Simulation summary

| compound | symmetry | theory | result |
|---|---|---|---|
| ZnHF | Pmn2_1 | WC | volume 10 Å³ per atom |
| CuGa2PS2 | I-4m2 | DFT (PBEsol) | electron effective mass 0.12 electron masses |